Task: estimate the HSE06 ΔSCF on r2SCAN+rVV10 geometries result for a C atom (in a molecule with no bond to the surface; bonded to 2 H and 2 C; one of 2 alike) of intact adsorbed (benzene)(1,3-cyclohexadiene)ruthenium on amorphous SiO2 with 4.1 OH per nm² (coverage 0.69 per nm²) (remark: its lab check passed, but had no case like this; one small patch, and a learned potential made the glass; the surface is metastable, as it has a lower form).
Answer: C 1s core-level binding energy (CLBE, from the surface's pre-adsorption vacuum level, aligned to one measured peak) 289.71 eV

Q: What does r2SCAN ΔSCF on r2SCAN+rVV10 geometries give for a C atom (in C8H20N2Si; bonded to 3 H and C; one of 4 alike) of reacted SiH2(NEt2)2 (split into C8H20N2Si (on Ru) and 2 × H (on Ru)) on clean Ru(0001) (θ = 0.63 nm⁻²) (remark: its lab check passed, but had no case like this; other products may be lower; a charge-transfer final state, so the main line may lie higher)?
A: The C 1s binding energy (referenced to the Fermi level, calibrated to one measured line) is 284.95 eV.